TASK predicts that an O vacancy near the interface of orthorhombic HfO2(100) on amorphous Al2O3 (at a depth of 4.2 Å in amorphous Al2O3 from interface 1, 3-fold coordinated by Al) (remark: one site in one model; a metastable level in HSE06; not converged with the cell's size; a lower structure may be missing; the same calculation in HSE06 missed its lab check) has a trap level E_t(+2/+1) referenced to E_V of orthorhombic HfO2 of 4.12 eV. HISS predicts that an O vacancy with 2 F atoms added near the interface between orthorhombic HfO2(100) and amorphous SiO2 (located 0.3 Å inside the orthorhombic HfO2 layer from interface 1) (remark: one site in one model; a metastable level in HSE06; involves a charge at which the stack's own anions bond to each other; the same calculation in HSE06 missed its lab check) has a trap level E_t(+2/+1) referenced to E_V of orthorhombic HfO2 of 2.35 eV.